Computed values

* tetragonal KRb2TeH (space group P4/mmm): DFT-PBEsol elastic Debye temperature 186.4 K
* rhombohedral SnHfLaNaO6 (space group R3): SevenNet-l3i5 (machine-learned potential) elastic Debye temperature 424.5 K
* tetragonal GaZn2Nb (space group P4/mmm): BEEF-vdW elastic Debye temperature 415.9 K
* ScAgGa (space group P-6m2): DFT (LDA) elastic Debye temperature 353.1 K
* GaRhF6 (space group R-3): DFT-HSE06 elastic Debye temperature 416.5 K
* Sc3GaO (space group Pmmm): SevenNet-l3i5 (machine-learned potential) elastic Debye temperature 347.4 K
* tetragonal In2LiAgSe4 (space group I-4): DFT-PBEsol elastic Debye temperature 182.4 K
* hexagonal molybdenum monoarsenide (MoAs) (space group P-6m2): DFT-r2SCAN elastic Debye temperature 478.5 K
* rhombohedral IrCsS2 (space group R-3m): DFT-PBEsol elastic Debye temperature 292.2 K
* rhombohedral ordered ZnSe0.75Te0.25 (space group R3m): DFT (LDA) elastic Debye temperature 268.4 K
* tetragonal GaCs2F5 (space group P4/mmm): DFT-PBEsol elastic Debye temperature 215.3 K
* monoclinic Sc2SiGeO7 (space group Cm): MACE-MPA-0 (machine-learned potential) elastic Debye temperature 580.3 K
* tetragonal CuTiHf (space group I4mm): DFT-HSE06 elastic Debye temperature 324.1 K
* monoclinic YIn3Sc2N6 (space group C2/m): DFT-PBEsol elastic Debye temperature 550.4 K
* monoclinic InMgCsBr2Cl4 (space group C2): DFT-PBEsol elastic Debye temperature 141.0 K
* monoclinic MoMgSe4 (space group P2/c): DFT-PBEsol elastic Debye temperature 197.7 K
* BaCaMg4Sb2Bi2 (space group Cm): PET-OMAD-S (machine-learned potential) elastic Debye temperature 221.9 K
* rhombohedral AlBiF6 (space group R-3): PBEsol+D3 (remark: doubtful: it relaxed to a cell whose proportions differ from the given one's by over 8%) elastic Debye temperature 301.1 K
* hexagonal ZnPtLa (space group P-6m2): rev-vdW-DF2 elastic Debye temperature 149.2 K
* monoclinic Cd2ZnMg3Cl6 (space group C2/m): PET-OMat-S (machine-learned potential) elastic Debye temperature 133.1 K
* SiSn (space group Pmma): DFT-PBEsol elastic Debye temperature 297.1 K
* rhombohedral BiSr2Cl (space group R-3m): AM05 elastic Debye temperature 164.9 K
* triclinic ordered SbTeSe0.5S0.5 (space group P-1): PET-OMAD-S+D3(BJ) (machine-learned potential) elastic Debye temperature 168.0 K
* Hf2ZrAg (space group P4/mmm): DFT-PBEsol elastic Debye temperature 259.2 K